| compound | case | method | remark | result |
|---|---|---|---|---|
| Hf at the Mo(110)/β-Si3N4(0001) coincidence interface | areal solute density 1/1.05 nm⁻², commensurate 15:2 surface cells, θ = 19.5°, ε(Si3N4) = 3.6%, 1.5% | r2SCAN | not checked against measurements; an idealized interface, with no sites tried inside the Si3N4; the fracture surfaces are metastable | free-surface segregation energy of a solute from a substitutional site in bulk Mo to the Mo fracture surface (negative if bound) -0.77 eV |
| Ca-decorated bcc Mo Σ3(110) twist GB | solute concentration at the boundary of 1 atom/0.84 nm² | r2SCAN | not checked against measurements | free surface segregation energy E_seg (bulk Mo substitutional reference, as-cleaved solute site, exothermic negative) -3.33 eV |